Calculated properties

formula  symmetry  system  method  remark  result
Cu2ZnSiTe4  I-42m  at 4 GPa  PBEsol  -  hole mass (harmonic mean over directions) 0.152 m_e
rock-salt PbSe  -  input space group Pnma, No. 62  r2SCAN+rVV10  doubtful: it includes the strain energy of another functional's geometry  energy relative to the rocksalt structure 2.18 meV/atom